r2SCAN+rVV10 gives a surface Cl atom (bonded to C of the adsorbate; 2.0 Å above the adsorbate-free surface's top heavy atom) beside reacted C2H2 (turned into C2H2Cl (with Cl from the slab, on Si)) on Si(100)-(2×1), with one Cl on each dimer atom (coverage 0.85 per nm²) (remark: other products may be lower) a bond length Cl-C (to the adsorbate) of 1.72 Å.

r²SCAN gives an O atom (bonded to 3 In; 1.63 Å from the defect) at an O vacancy (charge +2; the missing O was bonded to 3 In; nearest metals In at 2.2 Å, In at 2.3 Å, In at 2.4 Å, In at 3.1 Å and In at 3.2 Å) in amorphous In2O3 (remark: such values missed their lab check; a learned potential made the glass) a quadrupole coupling C_Q of ¹⁷O of 3.93 MHz and a field-gradient asymmetry η of 0.75.

r2SCAN+rVV10//rev-vdW-DF2 predicts that SiBr$_2$CH$_3$(a) → CH$_3$(a) + SiBr$_2$(a) at the Si-terminated Mo$_5$Si$_3$(110) surface (remark: the same calculation in rev-vdW-DF2 missed its lab check) has an activation barrier from the adsorbed reactant of 1.19 eV.

optB88-vdW//rev-vdW-DF2 predicts that I abstraction from CH$_3$CH$_2$I* to give C$_2$H$_5$* and I* on Mo(110) bearing 1.7 PhEt per nm² (1.75 nm² cell, PhEt: ethylbenzene) (remark: the same calculation in rev-vdW-DF2 missed its lab check on clean surfaces' barriers; a structure isn't fully relaxed; the search may have missed a lower arrangement of the layer) has an activation barrier from the adsorbed reactant of 0.26 eV and a reverse activation barrier from the separately adsorbed products of 2.20 eV.

HSE06 ΔSCF on r2SCAN+rVV10 geometries predicts that an F atom (bonded to C; one of 6 alike) of intact adsorbed hexafluoroacetylacetone (enol) on bare (0001)-oriented β-Si$_3$N$_4$ surface (surface coverage 0.67 nm⁻²) (remark: not checked against measurements; the surface is metastable, as it has a lower form; at best metastable, as a reacted form is lower) has a core-level F 1s binding-energy shift (relative to F bonded to C in gaseous Hhfac, a mean over 6 such atoms) of -1.03 eV.

r2SCAN on HSE06 geometries predicts that the N$_{O}$-Sr$_{Zr}$ associate in baddeleyite (ZrO$_2$) (charge +2, spin 1/2, on the O site with 3 Zr at a mean 2.09 Å, about C1 symmetry, nucleus: Zr with 6 O at 2.07 to 2.20 Å and 1 N at 2.41 Å, 2.41 Å from the atom with the most spin) (remark: the isotropic part lacks core polarization; in a test radical the isotropic part was over 25% off the all-electron value) has an axial ⁹¹Zr hyperfine coupling b (A∥ = a + 2b) of 0.78 MHz.

LAK on r2SCAN geometries gives MgZnO$_2$ in space group Pmc2₁ with 3.12% Ga substitution on the Zn sublattice, 6.6×10²⁰ cm⁻³ (periodically doped ordered alloy, neutral impurities, r2SCAN cell parameters from before doping, excluding SOC) (remark: not checked against measurements) a number of free electrons per dopant of 1.

HSE06 predicts that As on Si's site next to interstitial H in 4H-SiC (P63mc) (on the quasi-cubic site of Si, net spin 0 μB at charge +2 and 1 μB at charge +1, in a metastable form at charge +2) (remark: one charge is never the lowest (negative U); the pair isn't bound at some charges; the carrier changes its orbital on the way; one vibration describes it poorly; from an extrapolated curve; such barriers missed their lab check, and real ones can be far lower) has a Marcus capture barrier (electron capture at charge +2) of 0.04 eV and a Marcus capture barrier (hole capture at charge +1) of 0.01 eV.